Computed values

Calculations on W on Mo's site beside an adatom of H in free-standing monolayer 2H-MoS2 with DFT-HSE06 (remark: a charge is only barely stable) yield a stable charge state at midgap Fermi level of 1 e, a highest stable charge state of 1 e and a minimum stable charge state of -1 e.
With transition-state theory on rev-vdW-DF2//r2SCAN+rVV10, we obtain for the reaction Hf(NEtMe)4 → HfC12H32N4(H)* (in which the surface's O-H bond parts, with what it took from the surface in brackets; Hf(NEtMe)4 = tetrakis(ethylmethylamido)hafnium) at a full inhibitor layer of bis(dimethylamino)dimethylsilane (bound by SiMe2(NMe2)2 + H* → SiC4H12N* + C2H7N; 1.7 per nm²), less one molecule per cell, on amorphous HfO2 with 6.7 OH per nm² (1.19 nm² cell, gas at 10 Pa) (remark: not checked against measurements; crowded by its periodic images; one patch of a glass that a learned potential made; with estimated vibrations) a log10 of the forward rate constant from the adsorbed state (s⁻¹) at 250 °C of 9.5.
With r2SCAN+rVV10, we obtain for an I atom (bonded to Hf, and to Al of the surface; one of 3 alike) of intact adsorbed HfI4 on clean α-Al2O3(0001) surface (θ = 0.73 nm⁻²) (remark: at best metastable, as a reacted form is lower) a bond length d(I-Hf) of 3.01 Å, an adsorbate–substrate bond distance d(I–Al) of 2.64 Å and a perpendicular height above the outermost heavy atom of the adsorbate-free substrate of 2.8 Å.
Calculations on the gas-phase dissociative ionization e⁻ + RuO4 → RuO3⁺ + O + 2 e⁻ with CCSD(T)//ωB97X-D3(BJ) (remark: not checked against measurements; some of this molecule's thresholds have a large triples correction; spin-contaminated) yield a thermochemical threshold at 0 K of 14.85 eV.
Calculations on the β-Si3N4(0001) surface bearing 6.0 NH2 and 6.0 NH per nm², with adsorbed NH3 (associative (non-dissociative) adsorption at 0.67 nm⁻²) with RPA+rSE@PBEsol//r2SCAN+rVV10 (remark: not checked against measurements) yield an electronic adsorption energy ΔE_ads, exothermic negative of -0.26 eV.
With r2SCAN-D4/SMD//B3LYP-D4, we obtain for H3O⁺-promoted acid hydrolysis of the Si–N bond at the SiF2-NH unit of the silicon nitride model ring SiF2NH(SiH2NH)2 in water (3 additional explicit H₂O, etchant at 1 mol L⁻¹, associative reaction path) (remark: this method missed its lab check; ωB97M-V's Si-N barriers are far below those from measured etch rates) an activation free energy at 25 °C (largest rise from the reactants or any earlier minimum) of 64.4 kJ mol⁻¹ and a per-bond log10 TST rate (rate in s⁻¹) for 1 M etchant at T = 25 °C of 1.5.
With transition-state theory on HSE06-D3(BJ)//r2SCAN+rVV10, we obtain for the ligand transfer F* + Hhfac → hfac* + HF, which hands hfac to a top Hf atom (originally bonded to 6 F) on HfF4(100) (1.52 nm² cell) (remark: r2SCAN+rVV10 missed its lab check on barriers; the products lie above the transition state) a log10 of the rate constant (s⁻¹) from the adsorbed state at 150 °C of 6.3, a log10 of the rate constant (s⁻¹) from the adsorbed state at 250 °C of 7.5 and a log10 of the rate constant (s⁻¹) from the adsorbed state at 350 °C of 8.4.
Calculations on a gain peak (mostly the antisymmetric Si-O stretch of O bonded to two Si) in the infrared difference spectrum (after less before, reacting groups only, field normal to the surface, 20 cm-1 line width) of the step O-H* + SiPh(OMe)3 → O-SiPh(OMe)2* + MeOH on alpha-cristobalite SiO2 (101) surface carrying 4.9 × 10¹⁴ single silanols/cm² (simulation cell of 1.6 nm²) with r2SCAN+rVV10 (remark: such values missed their lab check in r2SCAN+rVV10; the product may have lower forms) yield a harmonic frequency of 1162 cm⁻¹.
Calculations on an O atom (bonded to 1 In, 1 Ga and 1 Zn; 3.36 Å from the defect) at interstitial H (charge -1; as H on metal; nearest metals In at 1.7 Å, Ga at 2.8 Å, Ga at 3.5 Å and Zn at 3.7 Å) in reduced-density amorphous InGaZnO4 (ρ = 4.75 g cm⁻³) with HSE06 on r2SCAN geometries (remark: such values missed their lab check; a learned potential made the glass; usually not the lowest form at this charge; the sign means little, as η is near 1) yield a ¹⁷O quadrupole coupling constant (C_Q) of -4.88 MHz.
With optB88-vdW//rev-vdW-DF2, we obtain for cyclo[CH(SiI2)CHCHCHCH]* → cyclo[CH(SiI)CHCHCHCH]* + I* on Si-terminated C54-TiSi2(111) (remark: not checked against measurements) a ΔE_rxn (species adsorbed separately) of -0.06 eV.
Calculations on SiH3(NMe2) adsorbed on a free sheet of graphene (associative (non-dissociative) adsorption at 0.77 nm⁻²) with r2SCAN+rVV10 yield a substrate deformation energy E_def,sub of 0.00 eV, an E_def(adsorbate) of 0.00 eV, an interaction energy of adsorbate and substrate frozen in their adsorbed geometries of -0.46 eV and a nonlocal vdW term of the adsorption energy of -0.29 eV.
Calculations on interstitial O next to interstitial O in monoclinic ZrO2 (P21/c) (charge +1, spin 1/2, about C1 symmetry, nucleus: O with 1 O at 1.36 Å and 3 Zr at 2.22 to 2.83 Å, part of the defect and with the most spin) with PBEsol on HSE06 geometries (remark: the sign means little, as η is near 1) yield a CQ(¹⁷O) of 12.0 MHz.
Calculations on the reaction CH2C* → CHC* + H* on Mo(111) with optB88-vdW//rev-vdW-DF2 (remark: the same calculation in rev-vdW-DF2 missed its lab check) yield an intrinsic activation energy of the surface step, from the adsorbed reactant of 0.45 eV.
With RPBE ΔSCF on r2SCAN+rVV10 geometries, we obtain for a surface Ru atom (bonded to H, O and 9 Ru; 1.1 Å below the adsorbate-free surface's top heavy atom; one of 2 alike) beside reacted HBr (split into Br (on Ru) and H (on Ru)) on Ru(0001), with a quarter layer of O in hcp hollows (2×2) (coverage 0.99 per nm²) (remark: other products may be lower) a Ru 3d5/2 BE (vs. EF, one-point calibration to experiment) of 280.07 eV and a ΔBE(Ru 3d5/2) vs. the substrate peak of 0.07 eV.
Calculations on the Σ17 (530)[001] symmetric tilt grain boundary in β-Sn with RPBE (remark: the same calculation in r2SCAN missed its lab check; may depend on the cell's size; the boundary is a wide layer) yield a grain-boundary energy, γGB of 0.168 J/m^2.
With PBE0-D3(BJ)//ωB97X-D3(BJ), we obtain for dissociative electron attachment to gas-phase GeClI2 yielding GeClI⁻ + I (remark: not checked against measurements) a thermochemical threshold at 0 K of -0.62 eV.
Calculations on the reaction Si2* → 2 Si* on Ir(111) with harmonic transition-state theory on rev-vdW-DF2 (remark: this method missed its lab check on barriers; an earlier saddle may be higher; a reactant or product has no intact minimum) yield a common logarithm of the rate constant of the back reaction in s⁻¹ per site, at 300 °C and unit coverages of 9.9.
With DD-r2SCAN, we obtain for Ni at an interstitial site in GaN (μ_tot(q = +2) = 2 μB, μ_tot(q = +1) = 1 μB) a configuration coordinate displacement ΔQ for the +2/+1 transition of 5.64 amu^½ Å and a maximum ionic displacement between the +2 and +1 charge states of 0.60 Å.
With ωB97M-V//ωB97X-D3(BJ), we obtain for gas-phase formation of the bare Be⁺ ion via e⁻ + Be(OH) → Be⁺ + OH + 2e⁻ (remark: not checked against measurements) a thermochemical threshold at 0 K of 13.48 eV.
With scalar-relativistic Hartree-Fock, we obtain for an isolated Zr⁰–Te⁰ atom pair (pair energy minus the sum of the isolated-atom energies, lowest state found) (remark: not checked against measurements) an energy relative to the separated atoms at R = 1.4 Å of 57.94 eV, an energy relative to the separated atoms at R = 1.5 Å of 39.90 eV, an energy relative to the separated atoms at R = 1.6 Å of 27.45 eV, an energy relative to the separated atoms at R = 1.8 Å of 11.87 eV, an energy relative to the separated atoms at R = 2 Å of 3.687 eV and an energy relative to the separated atoms at R = 2.2 Å of -0.187 eV.
Calculations on gaseous HfH(NMe2) (name: (dimethylamido)hydridohafnium) with ωB97X-D3(BJ) yield a Hirshfeld charge of the hafnium atom of 0.36 e, a Hirshfeld net atomic charge of the lone H substituent at the central Hf of -0.21 e and a Hirshfeld charge on the NMe2 ligand of -0.14 e.
With transition-state theory on RPBE//r2SCAN+rVV10, we obtain for the etch step HCl(g) → Cl (on 3 Cu) + H (on 3 Cu) (HCl breaking its H-Cl bond) on clean Cu(111) slab (cell area 0.88 nm²) (remark: not checked against measurements) a log10 r (r in s⁻¹ per free site) from the gas phase at 1 Torr, 25 °C of -4.0, a log10 r (r in s⁻¹ per free site) from the gas phase at 1 Torr, 250 °C of -0.7 and a log10 r (r in s⁻¹ per free site) from the gas phase at 1 Torr, 600 °C of 1.2.
Calculations on the gas-phase ligand exchange Pt(CH2CHCH2)2 + Zn(C2H5)2 → Pt(CH2CHCH2)(C2H5) + Zn(CH2CHCH2)(C2H5) with PW6B95-D3(BJ)//ωB97X-D3(BJ) (remark: not checked against measurements; the saddle lies below the separated products) yield a H(TS) − H(separated reactants) at 298 K on the singlet (S = 0) surface of 35.8 kJ mol⁻¹.
Calculations on the etch step (*Si)SnF3 + HF(g) → *SiH + SnF4(g) (HF breaking the last Sn-Si back bond; once the site has reacted with 2 F2; Sn in place of the reacting Si atom) on F/Si(100)-(2×1) with F-Si-Si-F dimers (in-plane cell area of 1.18 nm²) with HSE06-D3(BJ)//r2SCAN+rVV10 (remark: its k-points omit Γ, so the gap may be too wide; may include the relief of strain in an etched pit) yield a computed electronic band gap of the thin slab model at the end of the step, including surface states, with any evolved gas removed of 2.09 eV, a highest occupied energy level of the slab relative to vacuum after the reaction step and removal of any gaseous product of -7.14 eV and a vacuum-referenced energy of the slab's lowest unoccupied state after reaction and desorption of any volatile product of -5.05 eV.
With DFT-r2SCAN, we obtain for layered hexagonal (held flat) GaN with Sc on 50% of the cation sites (clamped to the wurtzite phase's (0001) plane at -1% biaxial strain, one quasi-random Ga24Sc24N48 cell) (remark: not checked against measurements) a relative energy with respect to the wurtzite film of 244.1 meV per formula unit.
With HSE06 (partly with r2SCAN force constants) + T-matrix and Boltzmann transport, we obtain for an As atom occupying a B lattice site in zinc-blende BP (F-43m, No. 216) (+2 charge state, 1 × 10²⁰ defects per cm³, excluding phonon scattering by free carriers) (remark: the same calculation in r2SCAN missed its lab check on dopants that give free carriers; from a small supercell, whose images affect the defect strongly) an average mass-only phonon-defect scattering rate at 1.5 THz of 0.16 ns⁻¹, an average mass-only phonon-defect scattering rate at 2 THz of 0.57 ns⁻¹, an average mass-only phonon-defect scattering rate at 3 THz of 4.2 ns⁻¹, an average mass-only phonon-defect scattering rate at 4 THz of 26 ns⁻¹, an average mass-only phonon-defect scattering rate at 6 THz of 250 ns⁻¹ and an average mass-only phonon-defect scattering rate at 8 THz of 84 ns⁻¹.
With r2SCAN + T-matrix and Boltzmann transport, we obtain for a Sn atom occupying an Al lattice site in zinc-blende AlP (+1 charge state, 1 × 10²⁰ defects per cm³, excluding phonon scattering by free carriers) (remark: this method missed its lab check on dopants that give free carriers; the defect's scattering is probably a little low) an avg. phonon-defect scattering rate (ΔIFC only, f = 1 THz) of 0.0068 ns⁻¹, an avg. phonon-defect scattering rate (ΔIFC only, f = 1.5 THz) of 0.050 ns⁻¹, an avg. phonon-defect scattering rate (ΔIFC only, f = 2 THz) of 0.20 ns⁻¹, an avg. phonon-defect scattering rate (ΔIFC only, f = 3 THz) of 1.5 ns⁻¹, an avg. phonon-defect scattering rate (ΔIFC only, f = 4 THz) of 9.9 ns⁻¹ and an avg. phonon-defect scattering rate (ΔIFC only, f = 6 THz) of 5.0 ns⁻¹.
With r2SCAN+rVV10, we obtain for wurtzite Al0.67Sc0.33N with Ga on 8.33% of the cation sites ((0001) film at -3% biaxial strain, one quasi-random Al28Sc16Ga4N48 cell, single domain) (remark: not checked against measurements) an elastic stiffness coefficient c11 (Voigt notation) of 335 GPa, an elastic stiffness coefficient c12 (Voigt notation) of 170 GPa, an elastic stiffness coefficient c13 (Voigt notation) of 139 GPa, an elastic stiffness coefficient c33 (Voigt notation) of 296 GPa and an elastic stiffness coefficient c44 (Voigt notation) of 76 GPa.
Calculations on the first transition state in the aqueous cleavage of the Si-O bond of Si(OH)2F-OSiH3 (a cluster model of SiO2) by HF with H3PO4 (3 further explicit waters, etchant at 1 mol/L, its parts already together, associative path; at this point: Si-F forms) with ωB97M-V/SMD//B3LYP-D4 yield a Wiberg bond index (WBI) for the Si-O bond to the departing group of 0.76, an IAO charge on the central Si atom of 1.98 e, an IAO partial charge of the leaving oxygen atom of -1.01 e and a Wiberg bond index of the forming Si–F bond of 0.15.
Calculations on an In atom (bonded to 5 O; 3.55 Å from the defect) at interstitial H (charge +1; as a hydroxyl; nearest metals Zn at 2.3 Å, Zn at 2.3 Å, In at 2.6 Å, In at 2.9 Å and In at 3.0 Å) in amorphous indium gallium zinc oxide with an atomic ratio of In:Ga:Zn = 3:1:2 with HSE06 on r2SCAN geometries (remark: such values missed their lab check, which had only other elements; a learned potential made the glass; the sign means little, as η is near 1) yield a ¹¹⁵In quadrupolar coupling constant C_Q of 295 MHz.
Calculations on H2* -> 2 H* on Si-terminated NiSi2(111) with rev-vdW-DF2 (remark: this method missed its lab check) yield an intrinsic activation energy of the surface step, from the adsorbed reactant of 0.80 eV and a transition-state energy relative to the gas-phase reactant of 0.75 eV.
With r2SCAN-D4//ωB97X-D3(BJ), we obtain for the gas-phase ion-pair formation e⁻ + NiBr(NH2) → NiBr⁺ + NH2⁻ + e⁻ (remark: not checked against measurements; a ground state's spin is unsure) a thermochemical threshold at 0 K of 11.38 eV.